{"formula": "C6H6Cl2CuN4", "sg": "P-1", "xc": "r2SCAN+rVV10", "effective mass of holes at 5° to the c-axis [m0]": 4.2, "hole effective mass mh* at 13° from the b* axis [m0]": 18}
{"formula": "NH4ZnBP2O8", "sg": "P-1", "xc": "r²SCAN", "hole effective mass along a direction 22° from [11−1] [m0]": 10, "hole effective mass along a direction 21° from [1−11] [m0]": 12, "effective hole mass along a direction 23 degrees from the crystallographic b axis [m0]": 19}
{"formula": "K2SiO2(NH2)2", "sg": "P21/c", "xc": "r²SCAN", "hole effective mass along a direction 11° from [101] [m0]": 12, "mh* (∥ b) [m0]": 17, "hole effective mass along a direction 4° from [10−1] [m0]": 23}
{"formula": "thallium selenoiodide", "sg": "P4/mnc", "xc": "r2SCAN+rVV10", "valence-band hole effective mass within the ab plane [m0]": 0.85, "hole effective mass along [001] [m0]": 0.16}
{"formula": "Cs3Hg2PdF9", "sg": "P-3m1", "xc": "r²SCAN", "valence-band hole effective mass within the ab plane [m0]": 1.1, "hole effective mass along [001] [m0]": 1.3}
{"formula": "Ba2UO2(PO4)2", "sg": "P-1", "xc": "r²SCAN", "hole effective mass along a direction 18° from [110] [m0]": 6.9, "hole effective mass along a direction 15° from [1−1−1] [m0]": 18, "hole effective mass along a direction 5° from [101] [m0]": 47}
{"formula": "TlMnSnBr5", "sg": "C2/c", "xc": "r2SCAN+U+rVV10", "effective mass of holes at 6° to the c-axis [m0]": 0.67, "mh* (∥ b) [m0]": 4.8, "hole effective mass at 6° from the a* axis [m0]": 13}
{"formula": "MgNi3F8", "sg": "R-3m", "xc": "r2SCAN+U+rVV10", "valence-band hole effective mass within the ab plane [m0]": 6.6, "hole effective mass along [001] [m0]": 14}